crystal; symmetry; system; theory; result
RuW7; No. 12; -; SevenNet-0 (machine-learned potential); lowest ω_opt(Γ) (< 0 if imaginary) 47.32 cm^-1
Ga2MgN4Pb; No. 121; -; PET-OMAD-S+D3(BJ) (machine-learned potential); lowest ω_opt(Γ) (< 0 if imaginary) 125.6 cm^-1
YScAg2; Fm-3m; -; vdW-DF3-opt2; lowest ω_opt(Γ) (< 0 if imaginary) 70.87 cm^-1
Ir7Ti; No. 225; -; r2SCAN; lowest ω_opt(Γ) (< 0 if imaginary) 102.1 cm^-1
AlHf2Si2; No. 71; -; PBEsol; lowest ω_opt(Γ) (< 0 if imaginary) 91.29 cm^-1
Br6HfRb2; No. 87; -; PBEsol; "lowest ω_opt(Γ) (< 0 if imaginary) 14.76 cm^-1; direction-averaged optical dielectric constant 3.509; zero-frequency electronic refractive index (directional average) 1.873; refractive index difference ne − no -0.003"
NaKH2; R3m; -; r2SCAN; "lowest ω_opt(Γ) (< 0 if imaginary) 68.26 cm^-1; direction-averaged optical dielectric constant 2.761; zero-frequency electronic refractive index (directional average) 1.661; refractive index difference ne − no -0.011"
ordered In0.25Ga0.75P; No. 6; -; PET-OMat-S (machine-learned potential); lowest ω_opt(Γ) (< 0 if imaginary) 56.20 cm^-1
As2In7Sb5; No. 160; under uniaxial strain of -0.75% in the [11-20] direction; r2SCAN; lowest ω_opt(Γ) (< 0 if imaginary) 21.19 cm^-1
AsBa2I2SbSr2; No. 10; with the lattice vectors of Ba2Sr2AsSbBr2; HSE06; lowest ω_opt(Γ) (< 0 if imaginary) 33.48 cm^-1
BeS4SeZn4; No. 160; -; MACE-MPA-0 (machine-learned potential); lowest ω_opt(Γ) (< 0 if imaginary) 45.72 cm^-1
CdSeTeZn; No. 156; -; PBEsol; lowest ω_opt(Γ) (< 0 if imaginary) 21.95 cm^-1